DFT-r2SCAN gives Ga2AlIn2As5 in R3m (on the lattice of Ga2AlIn2Sb5) a lowest optical phonon at the zone centre (negative if imaginary) of 38.01 cm⁻¹. r2SCAN+rVV10 gives ZnGeS2 in P3m1 a density of 4.132 g/cm³, a mean distance to the nearest neighbour of 2.381 Å, a lattice constant a of 3.777 Å, a lattice constant c of 6.573 Å and a mean distance from the S site to its first shell of neighbours of 2.412 Å. revTPSS gives layered MoLiO<sub>2</sub> in R-3m a volume of 9.0 Å³/atom. GFN1-xTB (tight binding) gives GaPd<sub>7</sub> in Fm-3m a shear modulus (Hill average) of 18.96 GPa, a Young's modulus (Hill average) of 54.46 GPa, an elastic constant C11 of 155.0 GPa, an elastic constant C12 of 135.8 GPa, an elastic constant C44 of 29.78 GPa and a Poisson's ratio (Hill average) of 0.436. DFT-r2SCAN gives Au<sub>2</sub>SrGeS<sub>2</sub>Se<sub>2</sub> in C2 (remark: doubtful: it relaxed to a cell whose proportions differ from the given one's by over 8%) a mean electronic relative permittivity of 6.065 and a long-wavelength refractive index (mean over directions) of 2.463. Stillinger-Weber (force field) gives HgCd<sub>4</sub>S<sub>4</sub>Te in Imm2 (remark: without LO-TO splitting) a highest zone-center phonon of 376 cm-1. PET-OMat-S (machine-learned potential) gives Cu<sub>2</sub>BaP<sub>2</sub> in P4/nmm an elastic constant C44 of 63.69 GPa, a Poisson's ratio (Hill average) of 0.274, a longitudinal speed of sound in a polycrystal of 4.625 km/s, a transverse speed of sound in a polycrystal of 2.582 km/s and an elastic Debye temperature of 324.1 K. DFT-r2SCAN predicts that MgZr<sub>2</sub>ScN in P4/mmm (+2.4% biaxial strain parallel to (001)) has a density of states within about 0.2 eV of the Fermi level of 0.483 states/eV per atom, an energy relative to the unstrained cell of 17.38 meV/atom and a mean in-plane stress, positive in tension of 5.967 GPa. DFT-r2SCAN gives Mg8Ir2MnCu in P422 (remark: not the ground state) a formation energy of -0.21 eV/atom. r2SCAN-L predicts that K<sub>2</sub>SCl<sub>4</sub>IBr in I4 has a volume of 28.6 Å³/atom. PET-MAD-S 1.6 (machine-learned potential) predicts that Cd<sub>2</sub>Pb<sub>2</sub>S<sub>3</sub>Te in Cm has a formation energy of -0.63 eV/atom. PET-OMAD-S (machine-learned potential) predicts that Mg<sub>4</sub>BaO<sub>5</sub> in C2/m has a bulk modulus of 98 GPa.